formula & space group & theory & electronic contribution to the dielectric constant & index of refraction & birefringence magnitude & sub-bandgap reflectance & α$_{e}$ [Å³ per formula unit] \\
\hline
CH$_{5}$B$_{9}$Br$_{5}$Cs & P4/nmm & DFT-HSE06 & 2.93 & 1.71 & 0.008 & 0.069 & 34.1 \\